Simulation summary

At the rev-vdW-DF2 level, MoO2I2/Mo(110) shows a shortest bond from adsorbate Mo to surface Mo of 2.50 Å, a shortest bond from adsorbate I to surface Mo of 2.91 Å, a shortest bond from adsorbate O to surface Mo of 2.10 Å, a longest Mo-I bond length within the adsorbate of 2.87 Å and a Mo-O bond length within the adsorbate of 2.14 Å.

According to rev-vdW-DF2, Mo(cyclo[CCHCHCHCH]) adsorbed on Mo/N-terminated β-Mo2N(001) has a shortest bond from adsorbate Mo to surface Mo of 2.55 Å, a shortest bond from adsorbate C to surface Mo of 2.15 Å, a longest Mo-C bond length within the adsorbate of 2.40 Å and a longest C-C bond length within the adsorbate of 1.46 Å.